DFT results

Q: What does PET-OMat-S (machine-learned potential) give for gallium substituting for indium (Ga(In)) in Hf10In3Sb3 [P-62m] (1 of 6 replaced)?
A: The substitution energy is -0.86 eV.

Task: estimate the GGA-PBEsol result for Co substituting for Ni in Pt7Ni [Fm-3m] (1 in 4).
Answer: density of states within about 0.4 eV of the Fermi level 1.400 states/eV per atom, spin polarisation near the Fermi level -23.84 % and largest spin moment on one atom 2.188 μB

Q: What does HSE12s give for the (010) facet of Pt2AuZn6 [C2/m] (film thickness 5.7 Å) (remark: doubtful)?
A: The density of states within about 0.2 eV of the Fermi level is 0.323 states/eV per atom.

Q: What does GGA-PBEsol give for a neutral platinum antisite on the indium site (Pt(In)) in Hf6PtIn2 [P-62m] (27-atom host supercell)?
A: The density of states within about 0.4 eV of the Fermi level is 0.955 states/eV per atom.

Q: What does HSE give for Si substituting for Ge in Cs2GeClBr5 [I4mm] (1 in 4) (remark: doubtful)?
A: The theoretical widest gap near the Fermi level is 2.147 eV.

Task: estimate the SevenNet-l3i5 (machine-learned potential) result for Mo3As2P [R32].
Answer: volume 15.9 Å³ per atom

Task: estimate the optPBE-vdW result for indium substituting for magnesium (In(Mg)) in SrMg2PtGe [I4mm] (1 of 10 replaced) (remark: doubtful: it includes the strain energy of another functional's geometry).
Answer: substitution energy 0.02 eV

Q: What does r2SCAN+rVV10 give for silver substituting for platinum (Ag(Pt)) in PtN2O2 [R-3m] (1 of 7 replaced)?
A: The lattice constant a is 3.149 Å, the mean distance from the doped site to its 6 nearest neighbours is 2.170 Å and the change in volume per atom is 1.370 %.

Task: estimate the PBEsol+DMFT result for tin substituting for antimony (Sn(Sb)) in A15 V3Sb (1 of 8 replaced).
Answer: largest lasting moment of a d shell in the paramagnet 0.199 μB and largest instantaneous moment of a d shell 1.914 μB

Q: What does r²SCAN give for the (11-20) facet of CsGaBiH [P3m1] (film thickness 13.6 Å)?
A: The electron affinity is 2.36 eV.

Q: What does DD-r2SCANH give for a neutral Fr vacancy (site 2 of 2) in Fr3TeSe [P3] (30-atom cell) (remark: doubtful)?
A: The net spin moment of the cell is 1 μB.

Task: estimate the GGA-PBEsol result for platinum substituting for palladium (Pt(Pd)) (next to 5 Al and 7 Pd) in Pd5Al3 [Pbam] (1 of 20 replaced).
Answer: density of states within about 0.4 eV of the Fermi level 0.326 states/eV per atom